| crystal | symmetry | system | method | formation energy (charge +1, Fermi level at VBM) [eV] | formation energy (charge 0, Fermi level at VBM) [eV] | formation energy (charge -1, Fermi level at VBM) [eV] |
|---|---|---|---|---|---|---|
| SrSi6N8 | Imm2 | C on N's site, site 4d at 0 0.32 0.14, in the growth that favours it most | r2SCAN with HSE06 band edges | 1.53 | 2.02 | 3.67 |